Simulation summary

Q: What does r2SCAN+rVV10 give for MoS4Ta2Te2 (space group No. 156)?
A: The spin polarisation of the current is 17 %.

Q: What does r2SCAN+U give for Br8Ce2Rb (space group No. 2)?
A: The spin polarisation of the current is 100 %.

Task: estimate the r2SCAN+rVV10 result for RbBeTiSe3 (space group P21/m).
Answer: spin polarisation of the current 100 %

Q: What does r2SCAN give for Ba2IrO4 (space group No. 139)?
A: The spin polarisation of the current is -66 %.

Task: estimate the r2SCAN result for Ag3Fe5O10Se4Sr6 (space group No. 21).
Answer: spin polarisation of the current -83 %

Q: What does r2SCAN+rVV10 give for RbCuCrTe2S (space group P21/m)?
A: The spin polarisation of the current is 8 %.

Task: estimate the r2SCAN result for O12Pa3Sr5 (space group No. 189).
Answer: spin polarisation of the current 100 %

Q: What does r2SCAN+U give for Cl7Cs2Pu2 (space group No. 65)?
A: The spin polarisation of the current is 100 %.

Q: What does r2SCAN+U give for O11UW3 (space group No. 51)?
A: The spin polarisation of the current is 58 %.

Q: What does r2SCAN+U give for CuMg14O16V (space group No. 47)?
A: The spin polarisation of the current is -27 %.

Q: What does r2SCAN+U give for Br2NpO6Pu (space group No. 12)?
A: The spin polarisation of the current is -19 %.

Q: What does r2SCAN give for HfNa2S6U2 (space group No. 12)?
A: The spin polarisation of the current is 100 %.

Q: What does r2SCAN+rVV10 give for InRbTe3Yb (space group No. 63)?
A: The spin polarisation of the current is 15 %.

Q: What does r2SCAN+rVV10 give for CrCuFrTe3 (space group No. 11)?
A: The spin polarisation of the current is -2 %.

Task: estimate the r2SCAN+U result for Ag7F12Mn (space group No. 2).
Answer: spin polarisation of the current 99 %

Q: What does r2SCAN+rVV10 give for Ag3Cl8 (space group C2/m)?
A: The spin polarisation of the current is -97 %.